Computed values

Calculations on Cu2HfTe2S in C2/m with r2SCAN shifted to the HSE06 gap yield a nb(589 nm) of 3.65, a refractive index for 589 nm light polarised at an angle of 22° to the a-axis of 3.65 and a n (λ = 589 nm, E at 13° to c) of 4.14. With r2SCAN shifted to the HSE06 gap, we obtain for Cs2NpO2(SO4)2 in P21/c a refractive index n (λ → ∞) of 1.64, an ion-clamped dielectric constant of 2.71, a n(589 nm) of 1.67, an optical birefringence (λ → ∞) of 0.037, a birefringence at 589 nm of 0.029 and an Abbe value of 32.